Crystal & Space group & Functional & Surface energy per unit area [J m-2] \\
\hline
Cu$_{3}$Ir$_{7}$Ta$_{30}$(010) slab & #47 & r2SCAN & 2.96 \\